DFT results

Be$_{17}$Ti$_{2}$ (space group R-3m, No. 166), r2SCAN structure | PBEsol | areal ballistic conductance for transport normal to the (0001) plane: 0.410 ×10¹⁵ S/m² | areal ballistic conductance for transport normal to the (10-10) plane: 0.434 ×10¹⁵ S/m² | areal ballistic conductance for transport normal to the (11-20) plane: 0.426 ×10¹⁵ S/m² | areal ballistic conductance for transport normal to the (10-11) plane: 0.425 ×10¹⁵ S/m²
CrB-type CaSi (space group Cmcm, No. 63) | LAK (remark: not checked against measurements) | areal ballistic conductance for transport normal to the (111) plane: 0.238 ×10¹⁵ S/m² | average Sharvin conductance per unit area over all plane orientations: 0.211 ×10¹⁵ S/m²
CuLuAs$_{2}$ (space group P4/nmm, No. 129), r2SCAN structure | LAK | areal ballistic conductance for transport normal to the (001) plane: 0.0812 ×10¹⁵ S/m² | areal ballistic conductance for transport normal to the (100) plane: 0.506 ×10¹⁵ S/m² | areal ballistic conductance for transport normal to the (110) plane: 0.434 ×10¹⁵ S/m² | areal ballistic conductance for transport normal to the (101) plane: 0.472 ×10¹⁵ S/m² | areal ballistic conductance for transport normal to the (111) plane: 0.419 ×10¹⁵ S/m²
Al$_{2}$Ru (space group I4/mmm, No. 139), r2SCAN structure | r2SCAN (remark: its Fermi surface is small, so slight doping could change this greatly; it has a gap, or nearly one, in some functional, so may be no metal) | areal ballistic conductance for transport normal to the (001) plane: 0.0214 ×10¹⁵ S/m² | areal ballistic conductance for transport normal to the (100) plane: 0.0175 ×10¹⁵ S/m² | areal ballistic conductance for transport normal to the (110) plane: 0.0172 ×10¹⁵ S/m² | areal ballistic conductance for transport normal to the (101) plane: 0.0180 ×10¹⁵ S/m² | areal ballistic conductance for transport normal to the (111) plane: 0.0176 ×10¹⁵ S/m²
PbAu$_{2}$P$_{2}$ (space group Cmcm, No. 63), r2SCAN structure, axes a < c < b | r2SCAN with spin–orbit coupling | areal ballistic conductance for transport normal to the (001) plane: 0.364 ×10¹⁵ S/m² | areal ballistic conductance for transport normal to the (100) plane: 0.442 ×10¹⁵ S/m² | areal ballistic conductance for transport normal to the (010) plane: 0.335 ×10¹⁵ S/m² | areal ballistic conductance for transport normal to the (110) plane: 0.443 ×10¹⁵ S/m² | areal ballistic conductance for transport normal to the (101) plane: 0.447 ×10¹⁵ S/m² | areal ballistic conductance for transport normal to the (011) plane: 0.375 ×10¹⁵ S/m²
Ni$_{4}$Mo (space group I4/m, No. 87), r2SCAN structure | r2SCAN | areal ballistic conductance for transport normal to the (001) plane: 0.786 ×10¹⁵ S/m² | areal ballistic conductance for transport normal to the (100) plane: 0.649 ×10¹⁵ S/m² | areal ballistic conductance for transport normal to the (110) plane: 0.651 ×10¹⁵ S/m² | areal ballistic conductance for transport normal to the (101) plane: 0.751 ×10¹⁵ S/m² | areal ballistic conductance for transport normal to the (111) plane: 0.727 ×10¹⁵ S/m²
PdBaSi (space group P2$_{1}$3, No. 198), r2SCAN structure | LAK | areal ballistic conductance for transport normal to the (001) plane: 0.158 ×10¹⁵ S/m² | areal ballistic conductance for transport normal to the (110) plane: 0.163 ×10¹⁵ S/m² | areal ballistic conductance for transport normal to the (111) plane: 0.165 ×10¹⁵ S/m²
Sc3RuC4 (space group Immm), r2SCAN structure, axes a < b < c | r2SCAN with spin–orbit coupling (remark: the lattice has imaginary phonons at 295 K in one or more functionals) | areal ballistic conductance for transport normal to the (111) plane: 0.319 ×10¹⁵ S/m²